C19H19FeN (space group P21)
functional: r2SCAN+rVV10
electron DOS mass m<sub>de</sub>: 5.9 m_e
CB effective density of states at 300 K: 3.6e+20 cm^-3
energy offset of the second conduction band from the first: 0.01 eV
valence-band density-of-states effective mass: 14 m_e
300 K effective density of valence-band states N<sub>V</sub>: 1.4e+21 cm^-3
energy offset between the first and second valence bands: 0.00 eV

Pd<sub>2</sub>ScZr (space group P4/mmm)
functional: r²SCAN
magnetic moment: 0.0 μB/atom